Computed values

Q: What does r²SCAN molecular dynamics give for the recoil ejection of W from the surface of initially clean W(110) with 1.2 H atoms added per nm² (kick along the outward normal to the W atom, which has 10 W-W and 1 W-H bonds to the surface and lies 1.10 Å below the highest atom, 0.85 nm² cell at 0 K, one trajectory after a recoil of 11.1 eV)?
A: The force on W at 164.27 fs (positive back toward the surface) is 1.12 eV/Å, the force on W at 211.48 fs (positive back toward the surface) is 0.54 eV/Å and the force on W at 267.52 fs (positive back toward the surface) is 0.24 eV/Å.